DFT results

Hf2S2SeTe [Pm], neutral S vacancy (site 1 of 2), 24-atom cell, from the pure elements by PET-MAD-S 1.6 (machine-learned potential) (remark: doubtful: it includes the strain energy of another functional's geometry) => defect formation energy 4.07 eV
Al5PAs4 [Cm], Ge substituting for As (site 2 of 2), 1 in 12 by PBE => calculated widest gap near the Fermi level 1.093 eV, calculated gap between filled and empty levels 0.000 eV